Computed values

- non-crystalline InGaZnO4, O atom (bonded to 2 In and 1 Ga; 3.03 Å from the defect) at interstitial H (charge -1; as H on metal; nearest metals Zn at 1.6 Å, Zn at 1.7 Å, Ga at 2.5 Å, Ga at 2.8 Å and In at 3.5 Å): r²SCAN (remark: not checked against measurements; a learned potential made the glass; usually not the lowest form at this charge; includes a lasting rearrangement of the glass; without the cell's charged background, about 0.2 eV higher per unit of positive charge; with the core hole its sign may differ) O 1s XPS binding energy shift (initial-state approximation) referenced to the mean of all O sites in the defect-free film 0.03 eV, O 1s binding energy shift without final-state effects, relative to the same atom in the absence of the defect -0.19 eV